r²SCAN+rVV10 predicts that Sc:HfO2, tetragonal P42/nmc, 6.25% cation-site substitution with 1.56% compensating and 1.56% additional uncompensated O-site vacancies (stress-free, one quasi-random Hf30Sc2O62 cell) (remark: the tetragonal cell is distorted, and is tetragonal only on average) has an effective coordination number of Sc of 5.7, a mean bond length of Sc of 2.171 Å, an effective coordination number of Hf of 6.5, a mean bond length of Hf of 2.129 Å, an effective coordination number of O of 3.4 and a mean bond length of O of 2.132 Å.
DFT-r2SCAN predicts that interstitial F in CaF2 (Fm-3m) (in its lowest form at each charge) (remark: not checked against measurements) has a transition level above valence band (0/-1) of 1.02 eV, a pressure coefficient of the transition level's height above the valence band (0/-1) of 13 meV/GPa and a pressure coefficient of the transition level's depth below the conduction band (0/-1) of 54 meV/GPa.
transition-state theory on r²SCAN+rVV10 (no better than guessing on published processes) predicts that the initial uptake of MoO2Cl2 after the inhibitor pivalic acid (100 Pa; a full layer wherever it stays) on bare Mo(110) versus amorphous Si3N4 with 4.3 NH2 and 4.3 NH per nm² (precursor at 10 Pa) (remark: this method missed its lab check on sticking probabilities; first steps on ideal surfaces, not a film's selectivity; one patch of a glass that a learned potential made; the limits are for a further step that takes 1 s or no time; the slab has a lower form; this approach missed its lab check on selectivity; uptake on Si3N4 may be too low) has a lower limit of log10 of the uptake rate on Mo(110) over that on Si3N4 (250 °C) of 19.9 and a upper limit of log10 of the uptake rate on Mo(110) over that on Si3N4 (250 °C) of 33.8.
r²SCAN+rVV10//rev-vdW-DF2 gives the reaction CHC(O)CHCO* + O* → CC(O)CHCO* + OH* on Ru(10-11) (remark: the same calculation in rev-vdW-DF2 missed its lab check) an activation barrier from the separately adsorbed reactants of 1.72 eV.